Computed values

crystal, system, method, remark, result
"NbF5 adsorbed on hydroxylated α-Al2O3(0001), with 15.3 bridging OH per nm²", "coverage 0.73 per nm², intact", r2SCAN+rVV10, a bond of the surface opens, energy cost of deforming the surface to its adsorbed geometry 0.96 eV; adsorbate strain energy (distortion/interaction analysis) 0.94 eV; interaction energy of the deformed adsorbate and surface -3.72 eV; dispersion component of the adsorption energy from the nonlocal correlation functional -0.34 eV; adsorption-induced change in zero-point energy 0.02 eV; highest harmonic vibrational frequency of the adsorbate 699 cm-1
atomic O on the mono-Cl Ge(100) 2×1 dimer surface, adsorbate surface density 0.78 × 10¹⁸ m⁻², r2SCAN+rVV10, a bond of the surface opens, energy cost of deforming the surface to its adsorbed geometry 0.89 eV; interaction energy of the deformed adsorbate and surface -6.36 eV; dispersion component of the adsorption energy from the nonlocal correlation functional -0.11 eV; adsorption-induced change in zero-point energy 0.08 eV; highest harmonic vibrational frequency of the adsorbate 801 cm-1